Compound & Space group & Method & Result \\
\hline
LaAgAs & P63/mmc & r²SCAN & unscreened plasma frequency 3.14 eV; root mean square (RMS) electron velocity on the Fermi surface 3.31 ×10⁵ m/s; λ × ρ0 18.2 ×10⁻¹⁶ Ω m²; minimum plasma energy ħω_p 2.60 eV; largest intraband plasma frequency 3.38 eV; resistivity × MFP along the best axis 16.1 ×10⁻¹⁶ Ω m² \\
PdPt2B2 & Cc & r²SCAN & unscreened plasma frequency 4.55 eV; root mean square (RMS) electron velocity on the Fermi surface 8.50 ×10⁵ m/s; λ × ρ0 20.7 ×10⁻¹⁶ Ω m²; minimum plasma energy ħω_p 4.53 eV; largest intraband plasma frequency 4.57 eV; resistivity × MFP along the best axis 19.3 ×10⁻¹⁶ Ω m² \\
LaYPtGa & Amm2 & r²SCAN & unscreened plasma frequency 3.03 eV; root mean square (RMS) electron velocity on the Fermi surface 3.75 ×10⁵ m/s; λ × ρ0 21.2 ×10⁻¹⁶ Ω m²; minimum plasma energy ħω_p 2.28 eV; largest intraband plasma frequency 3.75 eV; resistivity × MFP along the best axis 14.9 ×10⁻¹⁶ Ω m² \\
La2In3 & Fdd2 & r²SCAN & unscreened plasma frequency 2.07 eV; root mean square (RMS) electron velocity on the Fermi surface 2.44 ×10⁵ m/s; λ × ρ0 30.6 ×10⁻¹⁶ Ω m²; minimum plasma energy ħω_p 1.51 eV; largest intraband plasma frequency 2.34 eV; resistivity × MFP along the best axis 25.1 ×10⁻¹⁶ Ω m² \\
BaPtSn2Si & I4mm & r²SCAN & unscreened plasma frequency 4.04 eV; root mean square (RMS) electron velocity on the Fermi surface 7.18 ×10⁵ m/s; λ × ρ0 22.6 ×10⁻¹⁶ Ω m²; minimum plasma energy ħω_p 3.94 eV; largest intraband plasma frequency 4.09 eV; resistivity × MFP along the best axis 22.3 ×10⁻¹⁶ Ω m² \\
Mn2RuPt9 & P4/mmm & r²SCAN & unscreened plasma frequency 5.09 eV; root mean square (RMS) electron velocity on the Fermi surface 4.73 ×10⁵ m/s; λ × ρ0 10.4 ×10⁻¹⁶ Ω m²; minimum plasma energy ħω_p 4.32 eV; largest intraband plasma frequency 5.44 eV; resistivity × MFP along the best axis 9.22 ×10⁻¹⁶ Ω m² \\
TiNi2Al3 & P4/mmm & r²SCAN & unscreened plasma frequency 4.33 eV; root mean square (RMS) electron velocity on the Fermi surface 4.49 ×10⁵ m/s; λ × ρ0 12.5 ×10⁻¹⁶ Ω m²; minimum plasma energy ħω_p 3.98 eV; largest intraband plasma frequency 4.50 eV; resistivity × MFP along the best axis 11.0 ×10⁻¹⁶ Ω m² \\
Sc3IrGa3Sn2 & P-62m & r²SCAN & unscreened plasma frequency 2.93 eV; root mean square (RMS) electron velocity on the Fermi surface 4.92 ×10⁵ m/s; λ × ρ0 29.0 ×10⁻¹⁶ Ω m²; minimum plasma energy ħω_p 2.86 eV; largest intraband plasma frequency 3.07 eV; resistivity × MFP along the best axis 23.0 ×10⁻¹⁶ Ω m² \\
Sr3Sn2N2 & I4/mmm & r²SCAN & unscreened plasma frequency 3.72 eV; root mean square (RMS) electron velocity on the Fermi surface 6.26 ×10⁵ m/s; λ × ρ0 23.5 ×10⁻¹⁶ Ω m²; minimum plasma energy ħω_p 1.33 eV; largest intraband plasma frequency 4.46 eV; resistivity × MFP along the best axis 16.7 ×10⁻¹⁶ Ω m² \\
YRh4In3 & R-3m & r²SCAN & unscreened plasma frequency 3.49 eV; root mean square (RMS) electron velocity on the Fermi surface 4.41 ×10⁵ m/s; λ × ρ0 21.2 ×10⁻¹⁶ Ω m²; minimum plasma energy ħω_p 2.54 eV; largest intraband plasma frequency 3.88 eV; resistivity × MFP along the best axis 17.6 ×10⁻¹⁶ Ω m² \\
FrTl2In & P21/m & r²SCAN & unscreened plasma frequency 3.80 eV; root mean square (RMS) electron velocity on the Fermi surface 6.44 ×10⁵ m/s; λ × ρ0 24.1 ×10⁻¹⁶ Ω m²; minimum plasma energy ħω_p 1.08 eV; largest intraband plasma frequency 5.16 eV; resistivity × MFP along the best axis 13.7 ×10⁻¹⁶ Ω m² \\
TmNi3Ga2 & P6/mmm & r²SCAN & unscreened plasma frequency 4.19 eV; root mean square (RMS) electron velocity on the Fermi surface 4.73 ×10⁵ m/s; λ × ρ0 14.6 ×10⁻¹⁶ Ω m²; minimum plasma energy ħω_p 2.20 eV; largest intraband plasma frequency 6.56 eV; resistivity × MFP along the best axis 6.40 ×10⁻¹⁶ Ω m² \\
Dy3Cu4Sn4 & Immm & r²SCAN & unscreened plasma frequency 3.18 eV; root mean square (RMS) electron velocity on the Fermi surface 6.49 ×10⁵ m/s; λ × ρ0 33.4 ×10⁻¹⁶ Ω m²; minimum plasma energy ħω_p 2.51 eV; largest intraband plasma frequency 3.85 eV; resistivity × MFP along the best axis 24.0 ×10⁻¹⁶ Ω m² \\
Ti2Pt9Sn & P4/mmm & r²SCAN & unscreened plasma frequency 1.88 eV; root mean square (RMS) electron velocity on the Fermi surface 2.76 ×10⁵ m/s; λ × ρ0 41.5 ×10⁻¹⁶ Ω m²; minimum plasma energy ħω_p 1.67 eV; largest intraband plasma frequency 1.98 eV; resistivity × MFP along the best axis 37.5 ×10⁻¹⁶ Ω m² \\
La4Mg & R-3m & r²SCAN & unscreened plasma frequency 3.14 eV; root mean square (RMS) electron velocity on the Fermi surface 2.92 ×10⁵ m/s; λ × ρ0 16.3 ×10⁻¹⁶ Ω m²; minimum plasma energy ħω_p 3.06 eV; largest intraband plasma frequency 3.30 eV; resistivity × MFP along the best axis 15.8 ×10⁻¹⁶ Ω m² \\
Ti5Pd4Zn & Pmmm & r²SCAN & unscreened plasma frequency 4.02 eV; root mean square (RMS) electron velocity on the Fermi surface 3.55 ×10⁵ m/s; λ × ρ0 11.5 ×10⁻¹⁶ Ω m²; minimum plasma energy ħω_p 3.40 eV; largest intraband plasma frequency 4.60 eV; resistivity × MFP along the best axis 9.31 ×10⁻¹⁶ Ω m² \\
Ba6Te3SeI2 & C2/m & r²SCAN+rVV10 & unscreened plasma frequency 3.02 eV; root mean square (RMS) electron velocity on the Fermi surface 6.47 ×10⁵ m/s; λ × ρ0 35.9 ×10⁻¹⁶ Ω m²; minimum plasma energy ħω_p 2.78 eV; largest intraband plasma frequency 3.15 eV; resistivity × MFP along the best axis 33.4 ×10⁻¹⁶ Ω m² \\
Sc7Zr3 & C2/m & r²SCAN & unscreened plasma frequency 1.91 eV; root mean square (RMS) electron velocity on the Fermi surface 1.73 ×10⁵ m/s; λ × ρ0 26.2 ×10⁻¹⁶ Ω m²; minimum plasma energy ħω_p 1.52 eV; largest intraband plasma frequency 2.16 eV; resistivity × MFP along the best axis 20.1 ×10⁻¹⁶ Ω m² \\
Cu12Sb4S13 tetrahedrite & - & r²SCAN & unscreened plasma frequency 0.94 eV; root mean square (RMS) electron velocity on the Fermi surface 1.03 ×10⁵ m/s; λ × ρ0 62.2 ×10⁻¹⁶ Ω m²; degree of transport spin polarisation -93 % \\
RhPt & Pmmn & r²SCAN & unscreened plasma frequency 7.46 eV; root mean square (RMS) electron velocity on the Fermi surface 4.36 ×10⁵ m/s; λ × ρ0 4.21 ×10⁻¹⁶ Ω m²; minimum plasma energy ħω_p 7.08 eV; largest intraband plasma frequency 7.66 eV; resistivity × MFP along the best axis 3.94 ×10⁻¹⁶ Ω m² \\
BaSr9Ca2 & P4/mmm & r²SCAN & unscreened plasma frequency 2.41 eV; root mean square (RMS) electron velocity on the Fermi surface 4.13 ×10⁵ m/s; λ × ρ0 37.4 ×10⁻¹⁶ Ω m²; minimum plasma energy ħω_p 2.12 eV; largest intraband plasma frequency 2.55 eV; resistivity × MFP along the best axis 33.8 ×10⁻¹⁶ Ω m² \\
Hf3Ag2In2 & C2/m & r²SCAN & unscreened plasma frequency 2.92 eV; root mean square (RMS) electron velocity on the Fermi surface 3.72 ×10⁵ m/s; λ × ρ0 22.9 ×10⁻¹⁶ Ω m²; minimum plasma energy ħω_p 2.54 eV; largest intraband plasma frequency 3.14 eV; resistivity × MFP along the best axis 20.1 ×10⁻¹⁶ Ω m² \\
Ti4InGaC2 & P-6m2 & r²SCAN & unscreened plasma frequency 3.69 eV; root mean square (RMS) electron velocity on the Fermi surface 5.00 ×10⁵ m/s; λ × ρ0 18.4 ×10⁻¹⁶ Ω m²; minimum plasma energy ħω_p 1.67 eV; largest intraband plasma frequency 4.37 eV; resistivity × MFP along the best axis 13.4 ×10⁻¹⁶ Ω m² \\
Y2AuZn3Al4 & P-4m2 & r²SCAN & unscreened plasma frequency 4.92 eV; root mean square (RMS) electron velocity on the Fermi surface 7.73 ×10⁵ m/s; λ × ρ0 16.2 ×10⁻¹⁶ Ω m²; minimum plasma energy ħω_p 4.58 eV; largest intraband plasma frequency 5.08 eV; resistivity × MFP along the best axis 15.2 ×10⁻¹⁶ Ω m² \\
Ru3Ga2Ge & Cmmm & r²SCAN & unscreened plasma frequency 6.30 eV; root mean square (RMS) electron velocity on the Fermi surface 5.29 ×10⁵ m/s; λ × ρ0 8.28 ×10⁻¹⁶ Ω m²; minimum plasma energy ħω_p 5.54 eV; largest intraband plasma frequency 6.67 eV; resistivity × MFP along the best axis 7.24 ×10⁻¹⁶ Ω m² \\
TbNi4B & P6/mmm & r²SCAN & unscreened plasma frequency 3.59 eV; root mean square (RMS) electron velocity on the Fermi surface 4.13 ×10⁵ m/s; λ × ρ0 16.4 ×10⁻¹⁶ Ω m²; minimum plasma energy ħω_p 2.74 eV; largest intraband plasma frequency 4.87 eV; resistivity × MFP along the best axis 9.31 ×10⁻¹⁶ Ω m² \\
Ba2AgZn3Sn4 & P-4m2 & r²SCAN & unscreened plasma frequency 3.71 eV; root mean square (RMS) electron velocity on the Fermi surface 7.05 ×10⁵ m/s; λ × ρ0 26.7 ×10⁻¹⁶ Ω m²; minimum plasma energy ħω_p 3.14 eV; largest intraband plasma frequency 3.96 eV; resistivity × MFP along the best axis 23.4 ×10⁻¹⁶ Ω m² \\
CaMg2 & I4/mmm & r²SCAN & unscreened plasma frequency 5.64 eV; root mean square (RMS) electron velocity on the Fermi surface 8.57 ×10⁵ m/s; λ × ρ0 13.7 ×10⁻¹⁶ Ω m²; minimum plasma energy ħω_p 5.59 eV; largest intraband plasma frequency 5.74 eV; resistivity × MFP along the best axis 12.4 ×10⁻¹⁶ Ω m² \\
YCrAl5 & P4/mmm & r²SCAN & unscreened plasma frequency 4.95 eV; root mean square (RMS) electron velocity on the Fermi surface 6.98 ×10⁵ m/s; λ × ρ0 14.8 ×10⁻¹⁶ Ω m²; minimum plasma energy ħω_p 4.62 eV; largest intraband plasma frequency 5.56 eV; resistivity × MFP along the best axis 11.8 ×10⁻¹⁶ Ω m² \\
YO & Fddd & r²SCAN & unscreened plasma frequency 1.24 eV; root mean square (RMS) electron velocity on the Fermi surface 3.02 ×10⁵ m/s; λ × ρ0 104 ×10⁻¹⁶ Ω m²; minimum plasma energy ħω_p 0.85 eV; largest intraband plasma frequency 1.63 eV; resistivity × MFP along the best axis 68.3 ×10⁻¹⁶ Ω m² \\
Ni3Ti-type TiPd3 & - & r²SCAN & unscreened plasma frequency 2.39 eV; root mean square (RMS) electron velocity on the Fermi surface 3.09 ×10⁵ m/s; λ × ρ0 37.1 ×10⁻¹⁶ Ω m²; minimum plasma energy ħω_p 2.27 eV; largest intraband plasma frequency 2.59 eV; resistivity × MFP along the best axis 27.3 ×10⁻¹⁶ Ω m² \\
Ti2Nb2Rh & I4/mmm & r²SCAN & unscreened plasma frequency 5.27 eV; root mean square (RMS) electron velocity on the Fermi surface 4.41 ×10⁵ m/s; λ × ρ0 8.16 ×10⁻¹⁶ Ω m²; minimum plasma energy ħω_p 3.11 eV; largest intraband plasma frequency 6.06 eV; resistivity × MFP along the best axis 6.11 ×10⁻¹⁶ Ω m² \\